First-principles data

Co3Pd4Sn4 (space group #156) by revTPSS (remark: doubtful: it includes the strain energy of another functional's geometry) => formation energy -0.29 eV/atom
MoTaS3Se (space group #156) by r²SCAN+rVV10 (remark: doubtful: it includes the strain energy of another functional's geometry) => formation energy -1.07 eV/atom
MgZnAsF (space group #187) by revTPSS (remark: doubtful: it includes the strain energy of another functional's geometry) => formation energy -1.21 eV/atom
Mo4SSeTe6 (space group #6) by DFT-PBE (remark: doubtful: it includes the strain energy of another functional's geometry) => formation energy -0.37 eV/atom
B2Al3P4As (space group #160) by DFT-PBEsol => formation energy -0.17 eV/atom
NbWTe4, 2D form by DFT-r2SCAN (remark: doubtful: it includes the strain energy of another functional's geometry) => formation energy -0.28 eV/atom
MnFe3 (space group #10) by MS2 (remark: doubtful: it includes the strain energy of another functional's geometry) => formation energy 0.04 eV/atom
Fe6PtNi (space group #123) by DFT (LDA) (remark: doubtful: it includes the strain energy of another functional's geometry) => formation energy 0.05 eV/atom